First-principles data

amorphous InGaZnO4, In atom (with a share of the trapped electrons; neighbours O at 2.18, 2.24 and 2.40 Å; nearest metal Ga at 2.77 Å; 2.56 Å from the defect) at an O vacancy holding one H (charge -1; as H on metal; the missing O was bonded to 1 In, 1 Ga and 1 Zn; nearest metals Ga at 1.8 Å, Zn at 2.1 Å, In at 2.6 Å, Zn at 2.7 Å and Zn at 3.3 Å) by LAK on r²SCAN geometries (remark: such values missed their lab check, which had only other elements; a learned potential made the glass; it may ionize in a larger cell; metals trap two of the electrons, and in HSE06 such forms are almost never as stable as charge +1; includes a lasting rearrangement of the glass) -> ¹¹⁵In NQCC (C_Q) -357 MHz, electric-field-gradient (EFG) asymmetry η 0.74